{"compound": "adsorbed CHCH2CH2C on Ru(0001)", "method": "RPBE//rev-vdW-DF2", "remark": "the same calculation in rev-vdW-DF2 missed its lab check", "E_form using CH4 gas and H2 gas as references [eV]": 4.14}